{"formula": "ZrGeSi(021) surface", "sg": "Cmcm", "xc": "the study of adsorption in HSE06+D4 (starting from r2SCAN's structures)", "HSE06+D4 adsorption energy of hydrogen [eV]": -0.27, "HSE06+D4 adsorption energy of nitrogen [eV]": -1.00, "difference in adsorption energies ΔE_ads(H) − ΔE_ads(N) from D4-corrected HSE06 [eV]": 0.73}
{"formula": "CaAuTlIn(001) surface", "sg": "Pmma", "xc": "the study of adsorption in HSE06+D4 (starting from r2SCAN's structures)", "HSE06+D4 adsorption energy of hydrogen [eV]": 0.25, "HSE06-D4 adsorption energy of CO [eV]": -0.58, "ΔΔE_ads(H − CO) with the D4-corrected HSE06 hybrid functional [eV]": 0.83}